The (10-11) surface of Sc2BiSe [R-3m] (ending in half a plane of Se over Sc) was studied in r2SCAN, where its γ_surf equals 0.7 J/m2.

A (001) slab of YAu3 [Pmmn, no. 59] (outermost layer 2 Au, subsurface YAu) was studied in r2SCAN, where its γ_surf equals 1.0 J/m2.

Within r²SCAN+rVV10, a (110) slab of Sc5Sb4Te [I4/m, no. 87] (outermost layer half a layer of ScTe, subsurface ScSb) is found to have a γ_surf of 1.0 J/m2.

A (001) slab of EuAl2Ge [Pnma, no. 62] (outermost layer Al, subsurface EuGe) was studied in r2SCAN, where its γ_surf equals 1.0 J/m2.